Simulation summary

[rev-vdW-DF2] elementary step CO2* → CO* + O* on CO-precovered Rh(211) (9.4 CO/nm²), surface cell area 1.07 nm² (remark: not checked against measurements): reaction energy relative to isolated adsorbed species, without coadsorbate interactions = 0.34 eV
[rev-vdW-DF2] the reaction Ir(cyclo[C(CH2)CHCHCHCH])(chd)* → Ir(chd)* + cyclo[C(CH2)CHCHCHCH]* on Ir(100), chd: 1,3-cyclohexadiene (remark: this method puts whole depositions too far uphill; an adsorbate's ring lies on the surface, and has nearly left its metal): reaction energy relative to isolated adsorbed species, without coadsorbate interactions = -0.19 eV
[r²SCAN+rVV10//rev-vdW-DF2] Al–Cl bond cleavage in Al(N(CH3)2)Cl* to give Al(N(CH3)2)* and Cl* on Al-terminated NiAl(100) (remark: this method puts whole depositions too far uphill): reaction energy relative to isolated adsorbed species, without coadsorbate interactions = -0.05 eV
[optB88-vdW//rev-vdW-DF2] reaction SiH3Cl* → SiH3* + Cl* on Si-terminated tetragonal MoSi2(112) precovered with 3.6 (Cp) per nm², surface cell area 1.65 nm² (remark: not checked against measurements; the layer rearranges into a higher form than its reference, and a lower one may exist; the search may have missed a lower arrangement of the layer): reaction energy relative to isolated adsorbed species, without coadsorbate interactions = -0.22 eV
[optB88-vdW//rev-vdW-DF2] reaction Ru(Me-amd)2(CO)2* + H* → Ru(Me-amd)(CO)2* + HMe-amd* on Ru(0001), HMe-amd: N,N'-dimethylacetamidine, Me-amd: N,N'-dimethylacetamidinate (remark: this method puts whole depositions too far uphill; a ligand is bound by another atom than usual): reaction energy relative to isolated adsorbed species, without coadsorbate interactions = -0.23 eV
[rev-vdW-DF2//r²SCAN+rVV10] amorphous Si2N2O with surface concentrations [NH2] = 1.7 nm⁻², [OH] = 3.4 nm⁻² and [NH] = 3.4 nm⁻², etch step (*NH)(*O)Si(OH)2 + H2O(g) → (*NH)Si(OH)3 + *OH (H2O breaking the Si-O back bond; once the site has reacted with 1 H2O), initial d(Si-O) = 1.62, 1.63, 1.66 Å and d(Si-N) = 1.71 Å at the reacting Si, 1.66 Å bond broken, cell area 1.18 nm² (remark: not checked against measurements; its edge-sharing tetrahedra may be unusually reactive; one patch of a glass that a learned potential made; one site of one small amorphous model; the surface is metastable, as it has a lower form): product energy minus the sum of the isolated reactant energies = 0.17 eV
[rev-vdW-DF2//r²SCAN+rVV10] Ge(110), with one H on each top Ge atom, etch step H(g) → H (on the site's own Ge), with the surface's Ge-Ge parted (the first reaction of H• near the Ge-Ge chain bond of (*Ge)(*GeH)2GeH), 1.36 nm² cell (remark: not checked against measurements): product energy minus the sum of the isolated reactant energies = -1.19 eV
[optB88-vdW//rev-vdW-DF2] decomposition of adsorbed Pt(acac)2 to adsorbed Pt(CH3C(O)CHC(CH2)O)(acac) and adsorbed atomic hydrogen on Pt(111), acac: acetylacetonate (remark: this method puts whole depositions too far uphill): reaction energy relative to isolated adsorbed species, without coadsorbate interactions = -0.18 eV
[rev-vdW-DF2 on r²SCAN+rVV10 geometries] In2O3 in the amorphous state, reaction In-O + NH3 → In-NH2 + H-O of one molecule with one In-O bond, at one representative 2.15 Å In–O bond, attacked In coordinated by 5 O, leaving O by 4 In at 99°, 102° and 107° to that bond (remark: the same calculation in r2SCAN+rVV10 missed its lab check on reaction energies; a learned potential made the glass; other bonds change too; the search is unsure in glasses with a metal; the attacked bond doesn't fully break): Δ_rE relative to the infinitely separated molecule and glass, negative if exoergic = 2.04 eV
[rev-vdW-DF2] dissociation of adsorbed RuF into adsorbed Ru and adsorbed F on Al/Ru-terminated RuAl(110) (remark: this method puts whole depositions too far uphill): reaction energy relative to isolated adsorbed species, without coadsorbate interactions = 0.22 eV
[r²SCAN+rVV10//rev-vdW-DF2] reaction TiCpCl2* → TiCpCl* + Cl* on Si-terminated TiSi(210) (axes b < c < a) (remark: this method puts whole depositions too far uphill): reaction energy relative to isolated adsorbed species, without coadsorbate interactions = 0.32 eV
[HSE06-D3(BJ)//r²SCAN+rVV10] otherwise adsorbate-free GaN(10-10) slab with an applied in-plane strain of −1.5%, reaction CH3* + H* → CH4(g) (recombinative desorption) at two bonded surface atoms (Ga-CH3 and N-H), 1.28 nm² surface cell (remark: not checked against measurements): reaction energy to the separated products = 1.79 eV, energy change of reaction up to the adsorbed products = 1.48 eV, energy of desorption of the gaseous product = 0.31 eV
[HSE06-D3(BJ)//r²SCAN+rVV10] amorphous SiO2 surface with 4.1 OH groups per square nanometer, reaction O-H* + (O)2Zr(NEtMe)2* → (O)3Zr(NEtMe)* + HNEtMe (later ligand exchange; following O-H* + Zr(NEtMe)4 → O-Zr(NEtMe)3* + HNEtMe and then O-H* + O-Zr(NEtMe)3* → (O)2Zr(NEtMe)2* + HNEtMe; the grafted Zr is bonded to two O of the surface), 1.45 nm² supercell (remark: not checked against measurements; may be largely strain; one patch of a glass that a learned potential made): reaction energy to the separated products = 0.41 eV, E_adsorbed products − E_reactants, before desorption = -0.48 eV, volatile by-product desorption energy = 0.89 eV
[HSE06-D3(BJ)//r²SCAN+rVV10] monolayer WS2, etch step F2(g) → 2 F (together on 1 S) (F2 breaking its F-F bond), 1.39 nm² cell (remark: not checked against measurements): product energy minus the sum of the isolated reactant energies = -1.52 eV
[optB88-vdW//rev-vdW-DF2] reaction Ti(cyclo[CCHCHCHCH])(Cp)* → Ti(Cp)* + cyclo[CCHCHCHCH]* on Si/Ti-terminated C54-TiSi2(131) (axes a < b < c) (remark: this method puts whole depositions too far uphill; an adsorbate's ring lies on the surface, and has nearly left its metal): reaction energy relative to isolated adsorbed species, without coadsorbate interactions = -0.04 eV
[RPBE//r²SCAN+rVV10] Si(100)-(2×1), with one Cl on each dimer atom, etch step (*Si)2(*SiCl)SnCl + Cl(g) → Sn-Cl-Si, with the radical bridging the two atoms whose bond has parted (Cl• breaking the Sn-Si back bond, from the Sn side; Sn in place of the reacting Si atom), 1.18 nm² cell (remark: not checked against measurements; other bonds change too; without the halogen atom's spin-orbit coupling): reaction energy with the separated reactants as the zero of energy = -0.75 eV
[rev-vdW-DF2 on r²SCAN+rVV10 geometries] ZrSiO4 in the amorphous state, reaction Si-O + H2 → Si-H + H-O of one molecule with one Si-O bond, reaction at Si in 4-fold O coordination, cleaving a representative 1.67 Å bond to O that is linked to 1 Si and 2 Zr at 126° and 129° to the cleaved bond (remark: the same calculation in r2SCAN+rVV10 missed its lab check on reaction energies; a learned potential made the glass; the search is unsure in glasses with a metal): Δ_rE relative to the infinitely separated molecule and glass, negative if exoergic = 1.95 eV
[r²SCAN+rVV10//rev-vdW-DF2] NiSi(010) surface step CH3C(CH3)NC(CH2)NCH(CH2)CH2(ad) → CH3C(CH2)NC(CH2)NCH(CH2)CH2(ad) + H(ad) (Ni/Si-terminated, cell edges b < a < c) (remark: not checked against measurements): reaction energy relative to isolated adsorbed species, without coadsorbate interactions = -0.83 eV
[optB88-vdW//rev-vdW-DF2] reaction Co(tmeda)Cl2* + BH2* → Co(tmeda)Cl* + BH2Cl* on Co(0001), tmeda: tetramethylethylenediamine (remark: this method puts whole depositions too far uphill; a bond is so stretched that an adsorbate may be little more than its pieces; a pose with a barely broken bond is lower): reaction energy relative to isolated adsorbed species, without coadsorbate interactions = 0.24 eV
[rev-vdW-DF2] CH3OH* → CH3O* + H* step on the (001) face of Al/Cu-terminated η2-CuAl, indexed with b < c < a (remark: not checked against measurements): reaction energy relative to isolated adsorbed species, without coadsorbate interactions = -0.80 eV
[RPBE//r²SCAN+rVV10] β-Si3N4(0001) with 6.0 NH2 and 6.0 NH per nm², etch step (*N)2SiF2 + HCl(g) + H2O(g) → (*N)SiClF2 + *NH + H2O(g) (HCl breaking the Si-N back bond, with H2O as the proton's relay; once the site has reacted with 1 HF; the site also has a dative bond to *NH2), 1.50 nm² cell (remark: not checked against measurements): overall reaction energy (isolated reactants to isolated products) = 0.43 eV
[r²SCAN+rVV10] amorphous Hf2Si2O5N2, reaction Si-O + HBr → Si-Br + H-O of one molecule with one Si-O bond, at one 1.59 Å bond picked as typical, with the attacked Si bonded to 4 O, and the leaving O to 1 Si and 1 Hf at an angle of 129° to the bond (remark: this method missed its lab check on reaction energies; a learned potential made the glass; other bonds change too; the search is unsure in glasses with a metal; the molecule splits at another bond first; the attacked bond doesn't fully break): Δ_rE relative to the infinitely separated molecule and glass, negative if exoergic = 0.68 eV
[optB88-vdW//rev-vdW-DF2] dissociation of adsorbed CH3CH(CH3)O into adsorbed CH3C(CH3)O and H on the Si/Ti-terminated Ti5Si3(0001) surface (remark: not checked against measurements; the program warned about an electronic state): reaction energy relative to isolated adsorbed species, without coadsorbate interactions = -0.45 eV
[r²SCAN on r²SCAN+rVV10 geometries] borosilicate glass with four B to 15 Si (modelled as Si30B8O72), reaction B-O + HCl → B-Cl + H-O of one molecule with one B-O bond, at one 1.37 Å bond picked for a low transition state, with the attacked B bonded to 3 O, and the leaving O to 1 B and 1 Si at an angle of 130° to the bond (remark: the same calculation in r2SCAN+rVV10 missed its lab check on reaction energies; the glass is a bond-switching model; the attacked bond doesn't fully break): Δ_rE relative to the infinitely separated molecule and glass, negative if exoergic = 0.35 eV